Calculated properties

K2SrCeSe4 (P2/m)
functional: r2SCAN+rVV10
constant-volume specific heat capacity at 298 K: 0.311 J/(g K)

MnO<sub>6</sub>Y<sub>3</sub> (Cmc2<sub>1</sub>)
functional: r2SCAN+U
constant-volume specific heat capacity at 298 K: 0.478 J/(g K)